Calculated properties

| crystal | space group | theory | remark | excess enthalpy over a mechanical mixture of R-3 Ga2O3 and R-3 Sc2O3 [meV per atom] |
|---|---|---|---|---|
| ScGaO3 (scandium gallium oxide) | #148 | optB88-vdW | doubtful: it includes the strain energy of another functional's geometry | -0.202 |
| Sc3GaO6 (scandium gallium oxide) | #146 | r2SCAN | doubtful: it includes the strain energy of another functional's geometry | 15.82 |